Q: What does r²SCAN+rVV10 give for the etch step *OH + *OH → *O + H2O(g) (H2O forming from OH and a neighbouring OH; once the site has reacted with 2 HF) on clean (110) face of SnO₂ in the tetragonal rutile structure (1.29 nm² cell) (remark: sensitive to the slab's thickness)?
A: The O-H distance at the transition state (a bond that the reaction forms) is 1.26 Å, the oxygen–hydrogen separation in the transition state for the bond that breaks is 1.25 Å, the O-Sn distance at the TS (shorter of the two bonds cleaved) is 2.11 Å, the O···Sn distance in the TS, longer of the two bonds that break is 3.25 Å and the transition-state imaginary frequency ν‡ (lower limit) is 1336 cm⁻¹.